Computed values

a-In–Ga–Zn–O with cation ratio In:Ga:Zn = 2:3:1, In atom (bonded to 6 O at 2.08 to 2.47 Å), pristine, quenched model 3 | r2SCAN with semicore states (remark: such values missed their lab check, which had only other elements; a learned potential made the glass) | nuclear quadrupole interaction constant C_Q(¹¹⁵In): -97 MHz
MoF6 adsorption on OH- and H-covered Ge(100)-2×1, one OH and one H per dimer, all OH on the same side of the row, not dissociated, surface concentration 0.78E14 cm-2 | rev-vdW-DF2//r2SCAN+rVV10 (remark: not checked against measurements; the gap nearly closes, so it's sensitive to the cell and method) | adsorbate binding energy E_b (more negative = stronger binding): -0.73 eV
ScF3(100) surface at its five-coordinated site, ligand transfer F* + GaCl3 → Cl* + GaFCl2, which hands Cl to a top Sc atom (originally bonded to 5 F), simulation cell with a 1.62 nm² cross-section parallel to the surface | r2SCAN+rVV10 (remark: not checked against measurements) | energy of the most stable bound configuration located relative to reactants at infinite separation: -2.58 eV | reaction energy from the strongest-bound state located to the separated products: 2.97 eV
gaseous H2S, name: hydrogen sulfide | binary-encounter-Bethe (BEB) theory on G0W0 levels//ωB97X-D3(BJ) (remark: not checked against measurements) | σ_ion (total, electron impact, 100 eV): 4.35 Å² | σ_ion (total, electron impact, 200 eV): 3.25 Å² | σ_ion (total, electron impact, 500 eV): 1.81 Å² | σ_ion (total, electron impact, 1000 eV): 1.07 Å²
ferroelectric orthorhombic hafnium(IV) oxide, Sc_Hf-Ta_Hf, q = -1, S = 1/2, approximately C1 symmetry | DD-PBE0 on HSE06 geometries (remark: the electron may be partly the host's own) | net spin magnetization summed over all Hf sites: 0.06 electrons | net spin magnetization summed over all O sites: 0.23 electrons | net spin magnetization summed over all Sc sites: 0.00 electrons | net spin magnetization summed over all Ta sites: 0.70 electrons
Ni interstitial in a-Y2Si2O7, defect charge +3, energetically preferred site of each cell, arithmetic mean over cells | DFT (r2SCAN) (remark: this method missed its lab check; a learned potential made the glass) | d_NN of Ni: 1.85 Å
baddeleyite (zirconium(IV) oxide), Cl_O-Sc_Zr, charge +1, spin 1/2, on the O site with 3 Zr at a mean 2.09 Å, about C1 symmetry, nucleus: Zr with 6 O at 2.03 to 2.28 Å and 1 Cl at 2.54 Å, 4.92 Å from the atom with the most spin | DD-PBE0 on HSE06 geometries (remark: this charge is never the stable one; the isotropic part lacks core polarization) | Zr-91 spin-dipolar hyperfine constant A_dip (A∥ = A_iso + 2A_dip): -3.34 MHz
a-In–Ga–Zn–O with cation ratio In:Ga:Zn = 3:2:1, O atom (bonded to 3 In and 1 Ga at 1.83 to 2.64 Å), pristine, quenched model 3 | LAK on r2SCAN geometries (remark: such values missed their lab check; a learned potential made the glass) | nuclear quadrupole coupling constant C_Q of ¹⁷O: 2.80 MHz